Computed values

Calculations on SnPbCa2O6 [No. 25] with WC (remark: doubtful: the gap is so narrow that the bands may be inverted) yield an effective mass of electrons of 0.14 m_0.